{"compound": "Ba₂CaAl₂As₄", "space_group": "#12", "method": "r²SCAN+rVV10 and r²SCAN", "band center of the strongest IR absorption [cm^-1]": 263, "infrared intensity I_IR of the strongest IR-active phonon [km/mol]": 618, "IR intensity summed over all modes [km/mol]": 3187, "ω_LO,max [cm^-1]": 388}
{"compound": "CoMnSeO₆", "space_group": "#15", "system": "calculated at 300 K", "method": "r²SCAN+U", "lattice thermal conductivity κ_L in the a direction [W/m-K]": 22, "lattice thermal conductivity along the b axis [W/m-K]": 24, "lattice part of the thermal conductivity along c [W/m-K]": 11}